Calculated properties

r²SCAN run on simple cubic Sb, crystal structure from r2SCAN (remark: without dispersion, so weakly bound layers or chains may lie too far apart; the lattice has imaginary phonons at 295 K in one or more functionals) finished: product ρλ of resistivity and mean free path (constant mean free path) = 7.24 ×10⁻¹⁶ Ω m²